DFT results

ReRh2 (Cmcm)
functional: anisotropic Eliashberg theory in PBEsol
superconducting temperature by anisotropic Eliashberg theory: 0.1 K

hexagonal Mg2HgZn3 (P63/mmc, #194)
functional: DFT (r2SCAN)
net moment: 0.00 μB per atom

orthorhombic Sr2ZnP2 (Pmmn, #59)
functional: DFT (r2SCAN)
hole mass in the heaviest direction: 2.72 mₑ
holes' distance to the next band at their edge: 0.45 eV
electrons' least distance to the next band, among the states near their edge: 0.00 eV
holes' least distance to the next band, among the states near their edge: 0.31 eV
distance from the electrons' edge to the other spin's: 0.00 eV
distance from the holes' edge to the other spin's: 0.00 eV

rhombohedral BiAsTeSe2 (R3m, #160)
functional: r2SCAN+rVV10
volume: 27.7 Å³ per atom